At the HSE06//r²SCAN+rVV10 level, bare GaAs(110) following chlorine adsorption, 4.4 × 10¹⁴ cm⁻² Cl added (1.35 nm² cell) (remark: a rebuilt layer, which a real surface needn't reach; r2SCAN+rVV10 missed its lab check on level shifts) shows an E_HOMO of the slab (vs. vacuum level) of -6.28 eV and a LUMO level of the slab relative to vacuum of -4.62 eV.
According to r²SCAN+rVV10, β-Si3N4(0001) with 6.0 NH2 and 6.0 NH per nm², after adsorbing 0.7 HCl per nm² (1.50 nm² cell) has an E_HOMO of the slab (vs. vacuum level) of -5.08 eV and a LUMO level of the slab relative to vacuum of -0.99 eV.